{"compound": "AuScSe2", "space_group": "P3m1", "method": "PET-OMAD-S (machine-learned potential)", "mean atomic volume [Å^3/atom]": 25.0}
{"compound": "Si3C5", "space_group": "P-43m", "system": "-0.75% biaxial strain in the (001) plane", "method": "WC", "mean atomic volume [Å^3/atom]": 9.1}